Compound & Symmetry & System & Theory & Remark & Result \\
\hline
cubic Y$_2$O$_3$ & Ia$\bar{3}$ & $\mathrm{Va_{O}}$ defect, charge -1, spin 1/2, about C1 symmetry, nucleus: O with 4 Y at 2.24 to 2.30 Å, 4.32 Å from the atom with the most spin & DD-PBE0 on HSE06 geometries & - & ¹⁷O hyperfine coupling (A$_{xx}$ + A$_{yy}$ + A$_{zz}$)/3 -9.91 MHz; anisotropic ¹⁷O hyperfine coupling constant b (A∥ = a + 2b) -1.84 MHz; C$_Q$(¹⁷O) -0.85 MHz; Voronoi spin population of the atom 0.036 electrons \\
gas-phase dissociative ionization e⁻ + SnCl2(OtBu) → SnCl(OtBu)⁺ + Cl + 2 e⁻ & - & - & PBE0-D3(BJ)//ωB97X-D3(BJ) & not checked against measurements & thermochemical threshold at 0 K 10.71 eV \\
scission of CH$_2$CHCH$_2$* into CH$_2$CHCH* and H* on the (011) face of IrSi terminated by Si (axes b < a < c) & - & - & harmonic transition-state theory on RPBE//rev-vdW-DF2 & - & log10 k$_{fwd}$ (s⁻¹) at 200 °C 0.7; log10 k$_{fwd}$ (s⁻¹) at 300 °C 2.9; log10 k$_{fwd}$ (s⁻¹) at 400 °C 4.4; log10 of the reverse rate constant in s⁻¹ at 300 °C, per site at unit coverages 4.2 \\
SnS-structured SnS in the monolayer limit & - & at +4% strain along the zigzag axis with the other axis held, in a form with the cell's two metals shifted opposite ways, on the polar form's lattice & r²SCAN+rVV10 & not checked against measurements & ΔE vs. the polar structure 74.32 meV per 4-atom cell \\
reaction Ir(SiH$_3$)(CO)$_3$(g) + e⁻ → Ir(SiH$_3$)(CO)$_2$⁺(g) + CO(g) + 2e⁻ & - & - & ωB97M-V//ωB97X-D3(BJ) & not checked against measurements & thermochemical threshold at 0 K 9.52 eV \\
elementary step SiF$_2$CH$_3$* + * → CH$_3$* + SiF$_2$* on Ru(0001) & - & - & rev-vdW-DF2 & this method missed its lab check & activation barrier relative to the adsorbed reactant 0.27 eV \\
N–Os pair (neutral atoms, isolated) & - & ΔE = E$_{pair}$ − ΣE_atom, lowest electronic state identified & scalar-relativistic r²SCAN & not checked against measurements & two-body interaction energy at 0.5 Å separation 794.7 eV; two-body interaction energy at 0.6 Å separation 435.9 eV; two-body interaction energy at 0.7 Å separation 240.9 eV \\
bare (101) surface of anatase TiO$_2$ & - & surface Ti atom (bonded to 5 O, and to O of the adsorbate; 0.8 Å below the adsorbate-free surface's top heavy atom) beside reacted MoOCl4 (split into Cl3MoO (on O and Ti) and Cl (on Ti)), coverage = 0.86/nm2 & PBEsol ΔSCF on r²SCAN+rVV10 geometries & its lab check passed, but had no case like this; its calibration, in a metal, may not carry over; other products may be lower; less sure for a transition metal in a compound & Ti 2p3/2 XPS binding energy referred to the vacuum level of the surface before adsorption and calibrated to a single measured peak 462.84 eV \\
TaP & I4$_1$md & self-supporting film (orientation (100), thickness 0.5 nm), 3 monolayers, 300 K, transport along [010], projected onto atomic spheres & r²SCAN & magnetic here, unlike the bulk, perhaps spuriously & relative contribution of atomic layer 1 from the top (tantalum and phosphorus) to the ballistic conductance 35.1 %; relative contribution of atomic layer 2 from the top (tantalum and phosphorus) to the ballistic conductance 29.8 % \\
4-atom cobalt nucleus on the surface of monolayer MoSe$_2$ & - & adsorbed without reacting with the surface & PBEsol & the same calculation in r2SCAN+rVV10 missed its lab check; rests on an intact structure that is metastable against reacting with the surface & energy of the heaped or upright form less the flat-lying form -1.50 eV \\
vacuum-separated ZrO$_2$ (110) slab containing 10 cation layers and constructed from the monoclinic structure (space group P21/c) & - & no adsorbates & r²SCAN+rVV10 & not checked against measurements & ⟨d$_M$–O⟩ for surface μ_2-O 1.99 Å; mean Bader charge q$_B$ of μ_2-O at the surface -1.25 e; ⟨d$_M$–O⟩ for surface μ_3-O 2.12 Å; mean Bader charge q$_B$ of μ_3-O at the surface -1.32 e \\
Ge-I & - & $\mathrm{N_{Ge}}$ defect, total spin moment of 1 μB in the 0 charge state and 0 μB in the -1 charge state, with a metastable structure in the 0 charge state & HISS + one-dimensional multiphonon theory with HSE06 coupling & from an extrapolated curve; such values missed their lab check badly, and real capture can be far faster & hole-capture cross section of the -1 charge state at room temperature, direct multiphonon process 5e-14 cm² \\
SnH$_2$⁻ + Cl dissociation channel of electron attachment to an isolated SnH$_2$Cl molecule & - & - & r²SCAN-D4//ωB97X-D3(BJ) & not checked against measurements & thermochemical threshold at 0 K 1.70 eV \\
AlH(CH$_3$)$_2$Br_ads → Al(CH$_3$)$_2$Br_ads + H_ads on aluminum-terminated Al$_3$Ti(110) & - & - & harmonic transition-state theory on r²SCAN+rVV10//rev-vdW-DF2 & the same calculation in rev-vdW-DF2 missed its lab check on barriers; an adsorbate has partly split & log10 of the reverse rate constant in s⁻¹ at 300 °C, per site at unit coverages 13.1 \\
interstitial H near the interface of monoclinic HfO2(001) on amorphous SiO2 & - & 2.3 Å into the monoclinic HfO2 from interface 2, bonded to 1 O at charge +1, bonded to 2 Hf at charge -1 & HSE06 & one site in one model; its depth differs with its charge; this method missed its lab check; includes rebonding & mass-weighted structural difference between the equilibrium geometries in charge states +1 and -1 12.7 amu^½ Å \\
CoCl$_2$⁻ + H dissociation channel of electron attachment to an isolated CoHCl$_2$ molecule & - & - & B2GP-PLYP-D3(BJ)//ωB97X-D3(BJ) & not checked against measurements; spin-contaminated & thermochemical threshold at 0 K -1.86 eV \\
gaseous 1-dimethylamino-2-methyl-2-propanol (Hdmamp) & - & N atom (bonded to 3 C), in the isolated-molecule limit & r²SCAN+rVV10 & - & shortest N–C bond length 1.45 Å; largest bonded N–C distance 1.47 Å \\
Si & Fd$\bar{3}$m & Si knock-on, single 20.6 eV recoil along [0.72 1 0.27] in a 144-atom cell at 0 K, 4-fold Si coordination, launched 24° from the vector to a bonded neighbour, initial line of flight passing 1.0 Å from the Si atom 2.1 Å ahead & r²SCAN molecular dynamics & - & instantaneous KE of the primary recoil (t = 37.39 fs) 3.36 eV; instantaneous KE of the primary recoil (t = 54.74 fs) 0.67 eV; instantaneous KE of the primary recoil (t = 85.55 fs) 0.12 eV \\
1L-MoS$_2$ & - & one impact of a neutral 25 eV H atom, incident along the normal, on a line that passes 1.44 Å from S at the top and 1.89 Å from S at the top, slab at 0 K & r²SCAN molecular dynamics & one trajectory, not a mean & minimum projectile–Mo separation during the impact 1.45 Å; minimum projectile–S separation during the impact 1.42 Å; max. recoil energy (target S atoms) 0.01 eV; max. recoil energy (target Mo atoms) 0.01 eV \\
3C-SiC & F$\bar{4}$3m & $\mathrm{Pd_{C}}$ defect, charge state +2 & r²SCAN & - & off-center displacement of Pd 0.01 Å \\
bare W(110) & - & reaction CF3C2H4SH → C3H4F3S* + H* (by C-H scission), 1.13 nm² cell & r²SCAN+rVV10 & this method missed its lab check on barriers & barrier height measured from the adsorbed state 0.60 eV; ΔE$_{TS}$ (vs. separated reactants) -1.40 eV \\
amorphous InGaZnO4 of low density (5.24 g/cm³) & - & O atom (bonded to 1 In, 1 Ga and 1 Zn; 3.73 Å from the defect) at an O vacancy holding one H (charge +1; as H on metal; the missing O was bonded to 2 Ga and 1 Zn; nearest metals Ga at 1.9 Å, Zn at 2.7 Å, Ga at 3.1 Å, Zn at 3.2 Å and Ga at 3.3 Å) & r²SCAN & not checked against measurements; a learned potential made the glass; without the cell's charged background, about 0.2 eV higher per unit of positive charge; with the core hole its sign may differ & initial-state chemical shift of the O 1s binding energy from its mean in the defect-free film 0.04 eV; ΔE$_B$(O 1s, initial state) with respect to the same site in the defect-free cell 0.06 eV \\
amorphous silicon oxycarbide with 9% C and without H, containing one interstitial Mo atom & - & net charge +1, mean of the cells & r²SCAN & the glass is a bond-switching model & atoms-in-molecules charge of Mo at the migration TS 1.05 e; total magnetisation at the diffusion saddle point 3 Bohr magnetons; minimum Mo–neighbour separation at the saddle point of the migration path 2.10 Å; strain energy of the glass at the transition state of migration 2.21 eV \\
gaseous Rh(EtCp) & - & name: (ethylcyclopentadienyl)rhodium & binary-encounter-Bethe (BEB) theory on Hartree-Fock orbitals with an ωB97M-V threshold & not checked against measurements; Hartree-Fock's electronic state may differ from DFT's & k$_{iz}$ (Maxwellian, T$_e$ = 2 eV) 1.5e-15 m³/s; k$_{iz}$ (Maxwellian, T$_e$ = 3 eV) 8.1e-15 m³/s; k$_{iz}$ (Maxwellian, T$_e$ = 5 eV) 3.9e-14 m³/s; k$_{iz}$ (Maxwellian, T$_e$ = 10 eV) 1.7e-13 m³/s \\